First-principles data

crystal & system & theory & remark & result \\
\hline
O_i near the interfaces of HfO$_{2}$ with a SiO$_{2}$ interlayer on Si(110) & SiO$_{2}$/Si(110) interface 1 (upper Si face), 1.1 Å into the a-SiO$_{2}$, bound to 2 Si in the 0 charge state and 2 Si in the -2 state & HSE06 hybrid DFT & one site in one model; a metastable level; its rebonding leaves an atom further out short of a bond; this method missed its lab check & defect level (-1/-2) above E$_{V}$ of silicon 0.51 eV; thermodynamic transition level (-1/-2), energy below the conduction band minimum of Si 0.62 eV; (-1/-2) charge transition level above the a-SiO$_{2}$ VBM 4.08 eV; E$_{c}$ − E(-1/-2), amorphous SiO$_{2}$ 3.39 eV; (-1/-2) charge transition level above the a-HfO$_{2}$ VBM 3.36 eV; E$_{c}$ − E(-1/-2), amorphous HfO$_{2}$ 2.20 eV \\
Se_Si near the SiO$_{2}$/Si(001) interface & 3.7 angstroms inside the silicon from interface 1 & TASK & one site in one model; the same calculation in HSE06 missed its lab check & defect level (+2/+1) above E$_{V}$ of silicon 0.07 eV; defect level (+1/0) above E$_{V}$ of silicon 0.81 eV \\